Computed values

Within HSE06 on r2SCAN geometries, an In atom (neighbours O at 2.10, 2.12, 2.16, 2.18 and 2.26 Å; nearest metal Zn at 2.88 Å; 2.52 Å from the defect) at an O vacancy (charge +1; the missing O was bonded to 3 In; nearest metals In at 2.1 Å, In at 2.3 Å, In at 2.5 Å, Ga at 3.2 Å and Zn at 3.6 Å) in InGaZnO4 in a low-density amorphous state at 4.75 g/cm³ (remark: a learned potential made the glass; it may ionize in a larger cell; this form is never the stable one in HSE06) is found to have a l = 0 component of the spin population in the atom's PAW augmentation sphere of 0.029 electrons, a l = 1 projected spin population in the atom's PAW augmentation sphere of 0.006 electrons and a d-orbital spin population in the atom's PAW sphere of 0.003 electrons.
An In atom (neighbours O at 2.13, 2.13, 2.17, 2.23, 2.30 and 2.51 Å; nearest metal In at 3.16 Å; 5.2 Å from the defect) at an O vacancy (charge +1; the missing O was bonded to 4 In; nearest metals In at 2.0 Å, In at 2.4 Å, In at 2.6 Å, In at 2.6 Å and Zn at 3.3 Å) in In-Ga-Zn oxide (amorphous, 5:1:3 metal atomic ratio) was studied in HSE06 on r2SCAN geometries (remark: a learned potential made the glass; it may ionize in a larger cell), where its l = 0 component of the spin population in the atom's PAW augmentation sphere equals 0.004 electrons, its l = 1 projected spin population in the atom's PAW augmentation sphere equals 0.001 electrons and its d-orbital spin population in the atom's PAW sphere equals 0.000 electrons.
An H atom (neighbours Ga at 1.60 Å (which has 3 O), Zn at 1.85 Å (3 O); nearest O at 2.64 and 2.65 Å) at an O vacancy holding two H (charge +1; as one H on metal and a hydroxyl; the missing O was bonded to 2 Ga and 2 Zn; nearest metals Zn at 1.7 Å, Ga at 1.9 Å, Ga at 2.3 Å, Zn at 2.5 Å and Ga at 3.4 Å) in In-Ga-Zn oxide (amorphous, 1:3:2 metal atomic ratio) was studied in LAK on r2SCAN geometries (remark: a learned potential made the glass; it may ionize in a larger cell; this form is never the stable one in HSE06), where its l = 0 component of the spin population in the atom's PAW augmentation sphere equals 0.009 electrons.
Within HSE06 on r2SCAN geometries, a Ga atom (neighbours O at 1.81, 1.83 and 1.88 Å; nearest metal Zn at 2.96 Å; 2.09 Å from the defect) with the most spin in its sphere at interstitial H (charge 0; as a hydroxyl; nearest metals Ga at 2.1 Å, Ga at 2.4 Å, Zn at 2.4 Å, Ga at 2.6 Å and Ga at 3.3 Å) in amorphous In-Ga-Zn oxide (In:Ga:Zn = 1:4:1) (remark: a learned potential made the glass; it may ionize in a larger cell; this form is never the stable one in HSE06) is found to have a l = 0 component of the spin population in the atom's PAW augmentation sphere of 0.112 electrons, a l = 1 projected spin population in the atom's PAW augmentation sphere of 0.115 electrons and a d-orbital spin population in the atom's PAW sphere of 0.016 electrons.